Calculations on MgNa2SnS4 (I-4, no. 82) with DFT-HSE06 yield a heat of formation of -1.10 eV per atom.
With PET-OMAD-S (machine-learned potential), we obtain for AlIrF6 (R-3, no. 148) a transverse acoustic velocity v_T in polycrystalline form of 2.469 km s⁻¹ and a Debye temperature from elastic wave velocities of 356.7 K.